Simulation summary

compound, method, remark, "substitution energy (Ge taken from solid Ge, Al returned to solid Al) [eV]", "segregation energy (from the like site 4.7 Å deep, negative if this site is favored) [eV]"
Al(111) slab with a single Ge-for-Al substitution at 2.4 Å depth, rev-vdW-DF2, this method missed its lab check on pure metals, 0.34, -0.06